Calculated properties

According to vdW-DF-cx, a neutral Ca vacancy (next to 12 Al, 1 Ca and 3 La) in Ca3LaAl8 [R3m] (48-atom cell) has a density of electronic states g(E) within roughly 0.4 eV on either side of the Fermi level of 0.536 states/eV per atom.
At the GGA-PBEsol level, the (010) surface of PdAg4Sn [C2/m, no. 12] (8.5 Å film) shows a calculated bandgap energy of 0.00 eV.